First-principles data

Calculations on an I atom (bonded to H, and to Ir of the surface; donating an H bond to O) of intact adsorbed HI on Ir(111) slab with a p(2×2) array of O adatoms in threefold fcc positions (¼ monolayer) (coverage 0.98 per nm²) with r2SCAN+rVV10 (remark: at best metastable, as a reacted form is lower) yield a bond length I-H of 1.64 Å, a bond length I-Ir (to the surface) of 2.68 Å, a hydrogen-bond length from H to its acceptor (donated to O) of 2.25 Å and a height above the adsorbate-free surface's top heavy atom of 1.5 Å.